Calculated properties

Sc₄HfSiO₂₀As₄ (space group Imma), (101)-oriented surface | r2SCAN meta-GGA | surface energy 1.01 J/m^2
Zr3Ni (space group Pnma) | r2SCAN meta-GGA | average vacancy-set energy 1.37 eV
LiVO₃·H₂O (space group P2₁/m) | r2SCAN+rVV10 | mean atomic volume 8.9 Å^3/atom
NbHf₂O₂N₃ (space group Cmcm) | HSE06 hybrid DFT | calculated band gap Eg 2.58 eV
Sc4Nb4F27 (space group P-1) | r2SCAN meta-GGA | ΔHf -3.67 eV/atom
Al₇Co₈ (space group I4/mmm) | r2SCAN meta-GGA | bulk modulus B 179 GPa
Ni₂Mg₃ (space group P2₁/m), (201̄)-oriented surface, spin polarization neglected | r2SCAN meta-GGA | surface energy 1.08 J/m^2
GeNb₂Mo₄S₁₂ (space group Pnnm) | r2SCAN meta-GGA | volumetric mass density 4.58 g/cm³ | energy above the convex hull of competing phases 20 meV/atom | cohesive energy of the solid 4.92 eV/atom
Zn₅Ba₄As₄O₃ (space group I4̄m2), (105)-oriented surface | r2SCAN+rVV10 | surface energy 0.81 J/m^2
Ca3HgO2(O2)2 (space group C2), (10-1) surface | r2SCAN meta-GGA | surface energy 0.49 J/m^2
perovskite MoCaO₃ | r2SCAN+U | ΔHf -2.63 eV/atom [experimental value: formation enthalpy -299.4 kcal/mol (298 K)]
TaYLa₂O₅Se₂ (space group Cmcm) | r2SCAN meta-GGA | net spin moment 0.00 Bohr magnetons per atom